Simulation summary

crystal & symmetry & case & theory & remark & result \\
\hline
CaPtAuAl$_2$ (100) & P4/nmm, No. 129 & 6.4 Å slab & DFT-HSE06 & - & calculated band gap 0.0 eV \\
Ba2MgCd & P4/mmm & - & DFT-r2SCAN & - & volume 40 Å³/atom \\
CoAl$_5$ & I4/mcm, No. 140 & neutral Co vacancy, supercell of 24 atoms & DFT-PBEsol & - & density of states within about 0.4 eV of the Fermi level 0.357 states/eV per atom \\
La4Ge2As & I-42d & Si substituting for Ge, 1 in 8 & DFT-HSE06 & - & substitution energy 0.4 eV \\
PbGeTeO$_6$ & P312, No. 149 & - & DFT-HSE06 & - & calculated band gap 3.7 eV \\
Hf$_6$GaBi$_2$ (10$\bar{1}$0) & P$\bar{6}$2m, No. 189 & 13.1 Å slab & DFT-HSE06 & - & calculated band gap 0.0 eV \\
YLuS3 & Cmcm & - & r2SCAN+rVV10 & - & volume 22 Å³/atom \\
RuNi2Cu & Cm & Zn substituting for Cu, 1 in 9 & GAM & - & density of states within about 0.4 eV of the Fermi level 1.277 states/eV per atom; spin polarisation near the Fermi level -33.08 %; largest spin moment on one atom 0.735 μB \\
HfO2 & P42/nmc & Ir substituting for Hf, 1 in 8 & SCAN & - & net spin moment of the cell 1 μB; largest spin moment on one atom 0.733 μB \\
La$_2$AgSn$_2$ & - & (100) surface slab, ~8 Å thick, indexed on the ordered crystal's axes, outermost La replaced by Y & DFT-HSE06 & - & density of states within about 0.2 eV of the Fermi level 0.498 states/eV per atom \\
Zr$_2$Pt$_2$GaBi & I$\bar{4}$2d, No. 122 & Tl substitutional on Ga, site fraction 1/4 & vdW-DF-C09 & doubtful: it includes the strain energy of another functional's geometry & substitution energy 1.1 eV \\
TaNi$_4$P$_2$ & P4$_2$/mnm, No. 136 & neutral P vacancy, supercell of 28 atoms & SOGGA & - & density of states within about 0.4 eV of the Fermi level 0.764 states/eV per atom \\
HfZr$_3$Ir$_4$Sb$_4$ & P$\bar{4}$2m, No. 111 & - & DFT-PBEsol & - & elastic constant C33 236.0 GPa; elastic constant C44 59.99 GPa; highest zone-centre vibration of the computed cell 231.1 cm⁻¹; energy of mixing from HfIrSb and ZrIrSb in the P-42m structure -13.47 meV/atom; Poisson's ratio (Hill average) 0.316; longitudinal speed of sound in a polycrystal 4.609 km/s \\
Mg$_3$PdAl$_3$Ge$_2$ (10$\bar{1}$0) & P$\bar{6}$2m, No. 189 & 17.5 Å slab & DFT (LDA) & doubtful: it includes the strain energy of another functional's geometry & surface energy 1.0 J/m2 \\
Al10As5P3Sb2 & Pm & - & DFT-r2SCAN & doubtful: it includes the strain energy of another functional's geometry & energy of mixing from Al5As4Sb and Al5P4Sb in the R-3m structure 8.505 meV/atom \\
Ti$_2$MoBi & P4/mmm, No. 123 & neutral Ti antisite on the Mo site, supercell of 32 atoms & DFT-r2SCAN & - & density of states within about 0.4 eV of the Fermi level 0.709 states/eV per atom \\
NbRu2Al & Fm-3m & Au substituting for Nb, 1 in 8 & DFT-r2SCAN & - & density of states within about 0.4 eV of the Fermi level 0.257 states/eV per atom \\
V$_4$O$_9$Br & Cm, No. 8 & pair arrangement: intermediate & DFT-r2SCAN & doubtful: it includes the strain energy of another functional's geometry & interaction energy of the pair (negative for attraction) 0.229 eV \\
ordered Mg$_{0.25}$Hg$_{0.75}$Se & P$\bar{4}$3m, No. 215 & Bi substitutional on Se, site fraction 1/16 & DFT-PBEsol & - & calculated gap between filled and empty levels 0.000 eV \\
Lu$_2$Pt (010) & Pnma, No. 62 & 4.6 Å slab & r2SCAN+SOC & doubtful: so small a gap may close between the k-points & calculated band gap 0.0 eV \\
V3S4 & C2/m & (110) surface, 12.2 Å film & DFT-r2SCAN & not the ground state; doubtful & magnetic moment 0.5 μB/atom \\
Cs$_2$AgCoI$_5$Cl & Cm, No. 8 & - & DFT-HSE06 & - & energy of mixing from Cs2AgCoCl6 and Cs2AgCoI6 in the P-3m1 structure 5.117 meV/atom \\
Hf$_6$CuTe$_2$ (10$\bar{1}$0) & P$\bar{6}$2m, No. 189 & 6.5 Å slab & DFT-PBEsol & - & work function 3.8 eV \\
Pb$_4$Cd$_2$S$_3$Se$_3$ (010) & C2/m, No. 12 & 18.5 Å slab & DFT (LDA) & - & electron affinity 4.2 eV \\